r2SCAN with a full core hole gives a random O atom in a-In-Zn-O (cation ratio In:Zn = 2:1) (pristine) (remark: such values missed their lab check; a learned potential made the glass) an O K-edge onset (σ = 0.25 Mb, 1 eV broadening, calibrated to expt. ZnO peak, avg. of 64 sites) of 531.56 eV, an O K-edge onset (σ = 0.25 Mb, 1 eV broadening, calibrated to expt. ZnO peak, min. of 64 sites) of 530.81 eV, a highest O K-edge XAS onset energy among 64 sites (at a cross section of 0.25 Mb, broadened by 1 eV, aligned to the experimental ZnO peak) of 532.76 eV, a 1σ width of the distribution of O K-edge absorption onset energies over 64 sites of 0.33 eV, an O K-edge XANES onset at 0.25 Mb (mean of the 4 sites with 2 In and 1 Zn nearest neighbours, broadened by 1 eV, energy scale aligned to the measured ZnO peak) of 531.10 eV and an O K-edge XANES onset at 0.25 Mb (mean of the 9 sites with 2 In and 2 Zn nearest neighbours, broadened by 1 eV, energy scale aligned to the measured ZnO peak) of 531.64 eV.
r2SCAN with half a core hole predicts that an O atom (neighbours Ga at 1.95 Å (which has 4 O), Ga at 2.00 Å (4 O), In at 2.07 Å (4 O), Zn at 2.11 Å (5 O); 2.44 Å from the defect) at an O vacancy (charge +2; the missing O was bonded to 2 In, 1 Ga and 1 Zn; nearest metals Zn at 2.0 Å, In at 2.4 Å, Ga at 2.6 Å, In at 2.8 Å and Zn at 3.2 Å) in amorphous InGaZnO4 (cooled at 3 K/ps) (1 eV broadening, energy scale calibrated to ZnO's measured peak) (remark: such values missed their lab check; a learned potential made the glass) has a photon energy at which the O K-edge absorption cross section first reaches 0.25 Mb of 531.94 eV, a center of mass of the O K-edge XAS spectrum between 528 and 548 eV of 538.95 eV, an O K-edge XAS peak position (1st of 4 peaks) of 533.2 eV, an O K-edge XAS peak position (peak 2 of 4) of 535.7 eV, an energy position of peak 3 of 4 in the O K-edge absorption spectrum of 538.6 eV and an oxygen K-edge absorption peak energy (4th of 4 peaks) of 543.4 eV.
r2SCAN with a full core hole predicts that an O atom (neighbours Ga at 1.85 Å (which has 4 O), Ga at 1.88 Å (4 O), Ga at 1.91 Å (4 O)) in a-Ga-Zn-O (cation ratio Ga:Zn = 1:1) (defect-free, melt-quenched sample 7, broadened by 1 eV, energy scale aligned to the experimental peak of ZnO) (remark: such values missed their lab check; a learned potential made the glass) has a photon energy at which the O K-edge absorption cross section first reaches 0.25 Mb of 533.33 eV, a center of mass of the O K-edge XAS spectrum between 528 and 548 eV of 538.68 eV, an O K-edge XAS peak position (1st of 3 peaks) of 535.8 eV, an O K-edge XAS peak position (peak 2 of 3) of 537.6 eV and an energy position of peak 3 of 3 in the O K-edge absorption spectrum of 543.4 eV.
LAK with a full core hole on r2SCAN geometries predicts that an O atom (neighbours In at 2.14 Å (which has 6 O), In at 2.15 Å (7 O), In at 2.19 Å (6 O), In at 2.26 Å (5 O)) in a-In-Zn-O (cation ratio In:Zn = 5:1) (defect-free, melt-quenched sample 6, broadened by 1 eV, energy scale aligned to the experimental peak of ZnO) (remark: such values missed their lab check; a learned potential made the glass) has a photon energy at which the O K-edge absorption cross section first reaches 0.25 Mb of 531.80 eV, a center of mass of the O K-edge XAS spectrum between 528 and 548 eV of 538.22 eV, an O K-edge XAS peak position (1st of 2 peaks) of 533.3 eV and an O K-edge XAS peak position (peak 2 of 2) of 537.3 eV.
r2SCAN with half a core hole predicts that an O atom (neighbours Ga at 1.86 Å (which has 4 O), Ga at 1.96 Å (3 O), In at 2.14 Å (6 O); 2.28 Å from the defect) at an O vacancy (charge 0; the missing O was bonded to 3 Ga; nearest metals Ga at 1.2 Å, Ga at 1.7 Å, Ga at 3.0 Å, Zn at 3.1 Å and Ga at 3.5 Å) in a-In–Ga–Zn–O with cation ratio In:Ga:Zn = 1:4:1 (1 eV smearing, energy calibration from the experimental ZnO peak position) (remark: such values missed their lab check; a learned potential made the glass) has a photon energy at which the O K-edge absorption cross section first reaches 0.25 Mb of 532.27 eV, a center of mass of the O K-edge XAS spectrum between 528 and 548 eV of 538.73 eV, an O K-edge XAS peak position (1st of 3 peaks) of 534.2 eV, an O K-edge XAS peak position (peak 2 of 3) of 538.5 eV and an energy position of peak 3 of 3 in the O K-edge absorption spectrum of 545.5 eV.
r2SCAN with a full core hole gives an O atom (of a hydroxyl; neighbours In at 2.18 Å (which has 6 O), In at 2.35 Å (6 O), In at 2.36 Å (6 O); H at 0.974 Å; 0.97 Å from the defect) at interstitial H (charge +1; as a hydroxyl; nearest metals In at 2.7 Å, In at 2.8 Å, In at 2.9 Å, In at 2.9 Å and In at 3.0 Å) in a-In–Ga–Zn–O with cation ratio In:Ga:Zn = 2:3:1 (1 eV smearing, energy calibration from the experimental ZnO peak position) (remark: such values missed their lab check; a learned potential made the glass) a photon energy at which the O K-edge absorption cross section first reaches 0.25 Mb of 533.45 eV, a center of mass of the O K-edge XAS spectrum between 528 and 548 eV of 538.92 eV, an O K-edge XAS peak position (1st of 3 peaks) of 536.5 eV, an O K-edge XAS peak position (peak 2 of 3) of 538.7 eV and an energy position of peak 3 of 3 in the O K-edge absorption spectrum of 541.9 eV.
LAK with a full core hole on r2SCAN geometries gives an O atom (neighbours Ga at 1.78 Å (which has 4 O), Ga at 1.97 Å (6 O), Ga at 2.00 Å (6 O)) in amorphous Ga2O3 (defect-free, quenched sample 8, 1 eV broadening, energy scale calibrated to ZnO's measured peak) (remark: such values missed their lab check; a learned potential made the glass) a photon energy at which the O K-edge absorption cross section first reaches 0.25 Mb of 531.94 eV, a center of mass of the O K-edge XAS spectrum between 528 and 548 eV of 538.91 eV, an O K-edge XAS peak position (1st of 3 peaks) of 535.1 eV, an O K-edge XAS peak position (peak 2 of 3) of 539.4 eV and an energy position of peak 3 of 3 in the O K-edge absorption spectrum of 546.8 eV.
r2SCAN with half a core hole gives an O atom (neighbours Ga at 1.86 Å (which has 4 O), Ga at 1.87 Å (4 O), In at 2.17 Å (6 O)) in a-In-Ga-O (cation ratio In:Ga = 1:5) (defect-free, melt-quenched sample 8, broadened by 1 eV, energy scale aligned to the experimental peak of ZnO) (remark: such values missed their lab check; a learned potential made the glass) a photon energy at which the O K-edge absorption cross section first reaches 0.25 Mb of 532.44 eV, a center of mass of the O K-edge XAS spectrum between 528 and 548 eV of 539.12 eV, an O K-edge XAS peak position (1st of 4 peaks) of 534.3 eV, an O K-edge XAS peak position (peak 2 of 4) of 538.3 eV, an energy position of peak 3 of 4 in the O K-edge absorption spectrum of 539.9 eV and an oxygen K-edge absorption peak energy (4th of 4 peaks) of 544.4 eV.
LAK with a full core hole on r2SCAN geometries predicts that an O atom (neighbours Ga at 1.90 Å (which has 5 O), Ga at 2.01 Å (5 O), In at 2.10 Å (6 O), In at 2.33 Å (6 O)) in a-In-Ga-O (cation ratio In:Ga = 2:1) (defect-free, melt-quenched sample 8, broadened by 1 eV, energy scale aligned to the experimental peak of ZnO) (remark: such values missed their lab check; a learned potential made the glass) has a photon energy at which the O K-edge absorption cross section first reaches 0.25 Mb of 532.48 eV, a center of mass of the O K-edge XAS spectrum between 528 and 548 eV of 538.73 eV, an O K-edge XAS peak position (1st of 2 peaks) of 534.6 eV and an O K-edge XAS peak position (peak 2 of 2) of 541.1 eV.
LAK with a full core hole on r2SCAN geometries predicts that an O atom (neighbours Ga at 1.88 Å (which has 4 O), In at 2.10 Å (6 O), In at 2.25 Å (5 O), Zn at 2.44 Å (5 O); 3.33 Å from the defect) at an O vacancy (charge +2; the missing O was bonded to 3 In and 1 Ga; nearest metals Ga at 2.0 Å, In at 2.3 Å, In at 2.4 Å, In at 2.9 Å and In at 3.5 Å) in a-In–Ga–Zn–O with cation ratio In:Ga:Zn = 10:1:1 (1 eV smearing, energy calibration from the experimental ZnO peak position) (remark: such values missed their lab check; a learned potential made the glass; includes a lasting rearrangement of the glass) has a photon energy at which the O K-edge absorption cross section first reaches 0.25 Mb of 531.71 eV, a center of mass of the O K-edge XAS spectrum between 528 and 548 eV of 538.15 eV, an O K-edge XAS peak position (1st of 3 peaks) of 533.7 eV, an O K-edge XAS peak position (peak 2 of 3) of 535.0 eV and an energy position of peak 3 of 3 in the O K-edge absorption spectrum of 537.3 eV.
LAK with a full core hole on r2SCAN geometries gives an O atom (neighbours Zn at 1.92 Å (which has 4 O), Zn at 1.94 Å (5 O), Zn at 1.97 Å (5 O), Zn at 2.01 Å (5 O)) in amorphous In-Ga-Zn oxide (In:Ga:Zn = 1:3:6) (defect-free, quenched sample 5, 1 eV broadening, energy scale calibrated to ZnO's measured peak) (remark: such values missed their lab check; a learned potential made the glass) a photon energy at which the O K-edge absorption cross section first reaches 0.25 Mb of 531.83 eV, a center of mass of the O K-edge XAS spectrum between 528 and 548 eV of 538.98 eV, an O K-edge XAS peak position (1st of 3 peaks) of 534.4 eV, an O K-edge XAS peak position (peak 2 of 3) of 540.0 eV and an energy position of peak 3 of 3 in the O K-edge absorption spectrum of 543.6 eV.
r2SCAN with half a core hole predicts that an O atom (neighbours Ga at 1.84 Å (which has 4 O), Ga at 1.87 Å (4 O), Ga at 1.88 Å (4 O)) in a-In-Ga-O (cation ratio In:Ga = 1:2) (defect-free, melt-quenched sample 1, broadened by 1 eV, energy scale aligned to the experimental peak of ZnO) (remark: such values missed their lab check; a learned potential made the glass) has a photon energy at which the O K-edge absorption cross section first reaches 0.25 Mb of 533.57 eV, a center of mass of the O K-edge XAS spectrum between 528 and 548 eV of 539.66 eV, an O K-edge XAS peak position (1st of 3 peaks) of 535.0 eV, an O K-edge XAS peak position (peak 2 of 3) of 538.6 eV and an energy position of peak 3 of 3 in the O K-edge absorption spectrum of 543.9 eV.
r2SCAN with half a core hole predicts that an O atom (neighbours Ga at 1.83 Å (which has 4 O), Ga at 1.89 Å (5 O), Ga at 1.93 Å (3 O); 3.0 Å from the defect) at an O vacancy (charge 0; the missing O was bonded to 3 Ga; nearest metals Ga at 1.5 Å, Ga at 1.6 Å, Ga at 2.3 Å, Ga at 3.4 Å and Ga at 3.4 Å) in amorphous Ga-Zn oxide (Ga:Zn = 5:1) (1 eV broadening, energy scale calibrated to ZnO's measured peak) (remark: such values missed their lab check; a learned potential made the glass) has a photon energy at which the O K-edge absorption cross section first reaches 0.25 Mb of 533.04 eV, a center of mass of the O K-edge XAS spectrum between 528 and 548 eV of 539.42 eV, an O K-edge XAS peak position (1st of 4 peaks) of 535.6 eV, an O K-edge XAS peak position (peak 2 of 4) of 537.8 eV, an energy position of peak 3 of 4 in the O K-edge absorption spectrum of 540.6 eV and an oxygen K-edge absorption peak energy (4th of 4 peaks) of 546.5 eV.
r2SCAN with half a core hole gives an O atom (neighbours Ga at 1.98 Å (which has 5 O), Zn at 2.02 Å (6 O), In at 2.22 Å (5 O), In at 2.30 Å (6 O)) in a-In–Ga–Zn–O with cation ratio In:Ga:Zn = 2:1:3 (defect-free, melt-quenched sample 3, broadened by 1 eV, energy scale aligned to the experimental peak of ZnO) (remark: such values missed their lab check; a learned potential made the glass) a photon energy at which the O K-edge absorption cross section first reaches 0.25 Mb of 531.58 eV, a center of mass of the O K-edge XAS spectrum between 528 and 548 eV of 538.74 eV, an O K-edge XAS peak position (1st of 4 peaks) of 533.0 eV, an O K-edge XAS peak position (peak 2 of 4) of 535.3 eV, an energy position of peak 3 of 4 in the O K-edge absorption spectrum of 539.4 eV and an oxygen K-edge absorption peak energy (4th of 4 peaks) of 543.7 eV.
r2SCAN with a full core hole gives an O atom (neighbours In at 2.09 Å (which has 6 O), In at 2.16 Å (5 O), In at 2.18 Å (5 O), In at 2.26 Å (7 O)) in a-In–Ga–Zn–O with cation ratio In:Ga:Zn = 4:1:1 (quenched structure 7 without defects, reorganized into a lower-energy form, spectrum broadened by 1 eV, energy scale aligned using the measured ZnO peak) (remark: such values missed their lab check; a learned potential made the glass) a photon energy at which the O K-edge absorption cross section first reaches 0.25 Mb of 531.56 eV, a center of mass of the O K-edge XAS spectrum between 528 and 548 eV of 538.52 eV, an O K-edge XAS peak position (1st of 2 peaks) of 533.1 eV and an O K-edge XAS peak position (peak 2 of 2) of 539.1 eV.
r2SCAN with half a core hole predicts that an O atom (neighbours Zn at 1.90 Å (which has 4 O), Zn at 1.90 Å (4 O), In at 2.09 Å (6 O)) in a-In-Zn-O (cation ratio In:Zn = 1:5) (defect-free, melt-quenched sample 3, broadened by 1 eV, energy scale aligned to the experimental peak of ZnO) (remark: such values missed their lab check; a learned potential made the glass) has a photon energy at which the O K-edge absorption cross section first reaches 0.25 Mb of 531.29 eV, a center of mass of the O K-edge XAS spectrum between 528 and 548 eV of 538.60 eV, an O K-edge XAS peak position (1st of 3 peaks) of 534.3 eV, an O K-edge XAS peak position (peak 2 of 3) of 537.4 eV and an energy position of peak 3 of 3 in the O K-edge absorption spectrum of 544.5 eV.
LAK with a full core hole on r2SCAN geometries gives an O atom (neighbours Ga at 1.85 Å (which has 5 O), Zn at 1.93 Å (4 O), Zn at 2.02 Å (4 O)) in amorphous Ga-Zn oxide (Ga:Zn = 2:1) (defect-free, quenched sample 5, 1 eV broadening, energy scale calibrated to ZnO's measured peak) (remark: such values missed their lab check; a learned potential made the glass) a photon energy at which the O K-edge absorption cross section first reaches 0.25 Mb of 531.98 eV, a center of mass of the O K-edge XAS spectrum between 528 and 548 eV of 538.43 eV, an O K-edge XAS peak position (1st of 3 peaks) of 534.1 eV, an O K-edge XAS peak position (peak 2 of 3) of 539.9 eV and an energy position of peak 3 of 3 in the O K-edge absorption spectrum of 543.4 eV.
r2SCAN with a full core hole gives an O atom (neighbours Zn at 1.92 Å (which has 4 O), Ga at 2.06 Å (5 O), In at 2.11 Å (6 O), In at 2.12 Å (6 O)) in a-In–Ga–Zn–O with cation ratio In:Ga:Zn = 3:1:2 (defect-free, melt-quenched sample 7, broadened by 1 eV, energy scale aligned to the experimental peak of ZnO) (remark: such values missed their lab check; a learned potential made the glass) a photon energy at which the O K-edge absorption cross section first reaches 0.25 Mb of 532.15 eV, a center of mass of the O K-edge XAS spectrum between 528 and 548 eV of 538.94 eV, an O K-edge XAS peak position (1st of 3 peaks) of 533.7 eV, an O K-edge XAS peak position (peak 2 of 3) of 538.8 eV and an energy position of peak 3 of 3 in the O K-edge absorption spectrum of 546.1 eV.
LAK with a full core hole on r2SCAN geometries gives an O atom (neighbours Zn at 1.90 Å (which has 4 O), In at 2.04 Å (6 O), In at 2.08 Å (5 O)) in amorphous In-Ga-Zn oxide (In:Ga:Zn = 2:1:2) (defect-free, quenched sample 5, 1 eV broadening, energy scale calibrated to ZnO's measured peak) (remark: such values missed their lab check; a learned potential made the glass) a photon energy at which the O K-edge absorption cross section first reaches 0.25 Mb of 531.58 eV, a center of mass of the O K-edge XAS spectrum between 528 and 548 eV of 538.27 eV, an O K-edge XAS peak position (1st of 3 peaks) of 533.8 eV, an O K-edge XAS peak position (peak 2 of 3) of 537.4 eV and an energy position of peak 3 of 3 in the O K-edge absorption spectrum of 540.2 eV.
r2SCAN with a full core hole predicts that an O atom (neighbours In at 2.04 Å (which has 5 O), In at 2.12 Å (6 O), In at 2.21 Å (6 O)) in a-In-Ga-O (cation ratio In:Ga = 3:1) (defect-free, melt-quenched sample 8, broadened by 1 eV, energy scale aligned to the experimental peak of ZnO) (remark: such values missed their lab check; a learned potential made the glass) has a photon energy at which the O K-edge absorption cross section first reaches 0.25 Mb of 531.00 eV, a center of mass of the O K-edge XAS spectrum between 528 and 548 eV of 538.32 eV, an O K-edge XAS peak position (1st of 3 peaks) of 532.9 eV, an O K-edge XAS peak position (peak 2 of 3) of 537.5 eV and an energy position of peak 3 of 3 in the O K-edge absorption spectrum of 545.5 eV.
r2SCAN with half a core hole gives an O atom (neighbours Ga at 1.87 Å (which has 4 O), Zn at 2.13 Å (5 O), Ga at 2.19 Å (5 O), In at 2.26 Å (6 O); 2.6 Å from the defect) at an O vacancy (charge +2; the missing O was bonded to 1 In and 2 Ga; nearest metals In at 2.2 Å, Ga at 2.4 Å, Ga at 2.8 Å, Ga at 2.9 Å and Zn at 3.0 Å) in a-In–Ga–Zn–O with cation ratio In:Ga:Zn = 1:3:2 (1 eV smearing, energy calibration from the experimental ZnO peak position) (remark: such values missed their lab check; a learned potential made the glass) a photon energy at which the O K-edge absorption cross section first reaches 0.25 Mb of 531.86 eV, a center of mass of the O K-edge XAS spectrum between 528 and 548 eV of 538.99 eV, an O K-edge XAS peak position (1st of 4 peaks) of 533.7 eV, an O K-edge XAS peak position (peak 2 of 4) of 536.9 eV, an energy position of peak 3 of 4 in the O K-edge absorption spectrum of 540.6 eV and an oxygen K-edge absorption peak energy (4th of 4 peaks) of 542.8 eV.
LAK with a full core hole on r2SCAN geometries gives an O atom (neighbours Zn at 1.95 Å (which has 4 O), In at 2.07 Å (5 O), In at 2.13 Å (5 O); 3.56 Å from the defect) at an O vacancy (charge 0; the missing O was bonded to 1 In and 3 Zn; nearest metals In at 1.5 Å, Zn at 1.9 Å, Zn at 2.2 Å, Zn at 2.9 Å and Zn at 3.3 Å) in a-In-Zn-O (cation ratio In:Zn = 1:1) (1 eV smearing, energy calibration from the experimental ZnO peak position) (remark: such values missed their lab check; a learned potential made the glass) a photon energy at which the O K-edge absorption cross section first reaches 0.25 Mb of 531.00 eV, a center of mass of the O K-edge XAS spectrum between 528 and 548 eV of 538.44 eV, an O K-edge XAS peak position (1st of 3 peaks) of 533.0 eV, an O K-edge XAS peak position (peak 2 of 3) of 536.8 eV and an energy position of peak 3 of 3 in the O K-edge absorption spectrum of 546.7 eV.